{"compound": "GeSi9", "space_group": "#160", "method": "r2SCAN", "lattice parameter along the a axis [Å]": 3.865, "lattice parameter c [Å]": 47.29, "mass per unit volume [g/cc]": 2.650, "mean nearest-neighbour distance [Å]": 2.359}
{"compound": "Zn4SeTe3", "space_group": "#115", "method": "r2SCAN", "atomic volume [Å3/atom]": 27.0}
{"compound": "YHfCu4Al2", "space_group": "P-6m2", "method": "rVV10", "density of states N(E) averaged over approximately EF ± 0.2 eV [states/eV per atom]": 0.396}
{"compound": "ZrNbV4", "space_group": "#216", "method": "MACE-MPA-0 (machine-learned potential)", "remark": "without LO-TO splitting", "highest-frequency Γ mode without LO–TO splitting [cm⁻¹]": 203}
{"compound": "Li4NI", "space_group": "#166", "method": "RPA@r2SCAN", "heat of formation [eV atom⁻¹]": -0.79}
{"compound": "CaVZnF6", "space_group": "#149", "system": "(0001) in-plane biaxial strain of +2.4%", "method": "MACE-MPA-0 (machine-learned potential)", "atomic volume [Å3/atom]": 14.0}
{"compound": "InGa4P2As3", "space_group": "#160", "system": "at a pressure of 2 GPa", "method": "HSE06", "remark": "without LO-TO splitting", "highest-frequency Γ mode without LO–TO splitting [cm⁻¹]": 389}
{"compound": "MgBe2SeS2", "space_group": "#9", "method": "r2SCAN", "heat of formation [eV atom⁻¹]": -1.24}
{"compound": "Fe3Cu4Ga", "space_group": "#123", "method": "PBEsol", "lowest q = 0 optical phonon frequency ν_opt (minus sign if imaginary) [cm⁻¹]": 128.3}
{"compound": "Ca2HgF6", "space_group": "Immm", "system": "+1.2% biaxial strain in the (001) plane", "method": "HSE06", "calculated minimum direct band gap [eV]": 5.132}
{"compound": "IrPtSn4", "space_group": "P4/mmm", "method": "LDA", "Hill shear modulus [GPa]": 39.02, "E_Hill [GPa]": 106.5, "elastic modulus C11 [GPa]": 176.1, "elastic modulus C12 [GPa]": 105.3, "elastic modulus C13 [GPa]": 107.4, "elastic modulus C33 [GPa]": 184.4}
{"compound": "NbCu2", "space_group": "#191", "method": "WC", "remark": "without LO-TO splitting", "highest-frequency Γ mode without LO–TO splitting [cm⁻¹]": 259}